Simulation summary

Compound	Space group	Theory	Density of states N(E) averaged over approximately E_F ± 0.2 eV [states/eV per atom]
TiPtIn	P63/mmc, No. 194	r2SCAN+rVV10	0.617